| Formula | Symmetry | Case | Functional | Remark | Lowest q = 0 optical phonon frequency ν_opt (minus sign if imaginary) [cm⁻¹] |
|---|---|---|---|---|---|
| AuCuK₂O₄ | Amm2, No. 38 | on the lattice of Rb2CuAuO4 | DFT-HSE06 | - | 55.77 |
| Al₄PNSb₂ | Amm2, No. 38 | - | DFT-r2SCAN | - | 50.20 |
| Zr₂TiS₂Se₄ | C2/m, No. 12 | +2.25% biaxial strain in the (010) plane | GFN1-xTB (tight binding) | doubtful: it relaxed to a cell whose proportions differ from the given one's by over 8% | 45.20 |
| AuAgNa₂Se₂ | P6̄m2, No. 187 | - | DFT-r2SCAN | - | 32.92 |